vdW-DF2 gives NH2 on an initially clean (100) surface of ZrN (0.73 intact molecules per nm²) a shortest bond from adsorbate N to surface Zr of 2.43 Å.